Computed values

## GeSb2Te4 [Pbam], sheet, 1 layer
LDA results
remark: doubtful: it includes the strain energy of another functional's geometry
formation energy: 0.1 eV per atom

## rh-In2O3, point defect As_{In}, 1 in every 12 substituted
PBEsol results
energy of substitution: 2.1 eV

## rhombohedral LaGaO3, point defect Ag_{Ga}, 1 in every 8 substituted
r2SCAN+rVV10 results
energy of substitution: 6.4 eV

## PdNi2Ge2 [Pm], (010) surface, film thickness 12.9 Å
PET-OMat-S (machine-learned potential) results
specific surface energy: 1.3 J/m^2

## MnFe4Ni5 [P4/m]
MEAM (force field) results
cell volume per atom: 12 A^3/atom

## Au4Cu3 [I4/mmm], (100) surface, 7.3 Å film
PBEsol results
specific surface energy: 1.4 J/m^2

## GaAlBAs3 [Imm2], (100) surface, 9.4 Å film
HSE06 results
remark: doubtful: it includes the strain energy of another functional's geometry
specific surface energy: 0.7 J/m^2

## MgYAu2 [P63/mmc], point defect Pb_{Mg}, 1 in every 8 substituted
HSE06 results
energy of substitution: 0.6 eV

## SbAsO3 [P21/c], sheet, 1 layer
HSE06+D3 results
calculated direct gap Eg,dir: 5.378 eV

## Hf2W2C3Si [P63/mmc], point defect Nb_{W}, 8.33% Nb substitution
vdW-DF-cx results
electronic DOS in a window of about ±0.4 eV centered on the Fermi energy: 0.352 states/eV per atom

## Ta2GaC MAX phase [P63/mmc], point defect Lu_{Ta}, 1 in every 16 substituted
PET-OMat-S (machine-learned potential) results
energy of substitution: -0.1 eV

## Y6SbP2S3 [C2/m], point defect Te_{P}, 25% Te substitution
v2-sregTM results
electronic DOS in a window of about ±0.4 eV centered on the Fermi energy: 0.352 states/eV per atom

## Cd4MgHgZn2Te8 [Imm2]
PBEsol results
formation energy: -0.4 eV per atom

## C15 NbCo2 [Fd-3m], Sb substituting for Co, 25% Sb
MGGAC results
electronic DOS in a window of about ±0.4 eV centered on the Fermi energy: 1.124 states/eV per atom

## V3Co [Pm-3n], point defect Pd_{Co}, 1 in every 8 substituted
optB88-vdW results
remark: doubtful: it includes the strain energy of another functional's geometry
energy of substitution: 0.4 eV

## TiPdNi4 [F-43m], neutral Pd-on-Ti antisite, 24-atom cell
LDA results
electronic DOS in a window of about ±0.4 eV centered on the Fermi energy: 1.228 states/eV per atom

## Ta2Co3Si [P63/mmc]
r2SCAN results
lattice constant a: 4.803 Å
lattice parameter c: 7.501 Å
mass per unit volume: 12.56 g/cm^3
average nearest-neighbour interatomic distance: 2.462 Å
minimum distance between any two atoms: 2.345 Å

## Ti3Te [Pm-3n]
SOGGA results
electronic DOS in a window of about ±0.4 eV centered on the Fermi energy: 1.375 states/eV per atom

## YPt2Cu2 [I4/mmm]
r2SCAN results
electronic DOS in a window of about ±0.4 eV centered on the Fermi energy: 0.320 states/eV per atom

## Nb4CrN5 [I4/m], (100) surface, 6.9 Å film
HSE06 results
electronic DOS in a window of about ±0.2 eV centered on the Fermi energy: 0.253 states/eV per atom
spin polarization P close to the Fermi level: -28.36 %

## In2Ga2SSe3 [P3m1], neutral S interstitial, 48-atom cell
GW (G0W0 from r2SCAN) results
calculated max. energy gap near EF: 1.788 eV
calculated energy separation between the highest filled and lowest empty states: 1.788 eV

## ScAlO3 perovskite, point defect Ta_{Al}, 1 in every 8 substituted
optB88-vdW results
remark: doubtful: it includes the strain energy of another functional's geometry
energy of substitution: 4.1 eV

## MgZn3SeTe3 [R3m], point defect As_{Se}, 1 in every 4 substituted
r2SCAN results
remark: doubtful
total magnetization of the cell: 0.481 μB
largest single-site spin moment (m_max): 0.077 μB

## FeAu4 [I4/mmm], (001) surface, 9.9 Å film
HSE06 results
electronic DOS in a window of about ±0.2 eV centered on the Fermi energy: 0.224 states/eV per atom
spin polarization P close to the Fermi level: -10.85 %
largest single-site spin moment (m_max): 3.439 μB

## Sn3Ge4 [R-3m], point defect Ga_{Ge} (site 2 of 4), 1 in every 24 substituted
PBEsol results
remark: doubtful: it relaxed to a cell whose proportions differ from the given one's by over 8%
energy of substitution: 0.1 eV

## ordered Ge0.375Si0.625 [I-42m], point defect Al_{Ge} (site 1 of 2), 1 in every 24 substituted
optB88-vdW results
remark: doubtful: it includes the strain energy of another functional's geometry
energy of substitution: 0.3 eV

## La2Pd5Si2 [P4/mmm], neutral Pd-on-La antisite (12-fold site), 36-atom cell
PBEsol results
electronic DOS in a window of about ±0.4 eV centered on the Fermi energy: 0.547 states/eV per atom

## Y2Sc2BiTe3 [Cmmm]
LDA (VWN) results
remark: doubtful: it includes the strain energy of another functional's geometry
ΔH_mix relative to Sc4BiTe3 (Cmmm) and Y4BiTe3 (Cmmm): 26.31 meV/atom

## Co2Ge3O8 [C2/m], (100) surface, 4.8 Å film
HISS results
net magnetic moment μ: 0.5 μB/atom

## BaSnNb2O8 [P-1], neutral point defect v_{O} (site 2 of 3), 36-atom supercell, elemental reference states
r2SCAN+D3(BJ) results
remark: doubtful: it includes the strain energy of another functional's geometry
ΔEf: 5.8 eV

## In2Ga4Te5Se [Cm], sheet, 1 layer
r2SCAN+D3(BJ) results
electron effective mass: 0.26 m0

## Ga3NP2 [I-4m2], (100) surface, film thickness 7.3 Å
HSE06 results
EA: 4.1 eV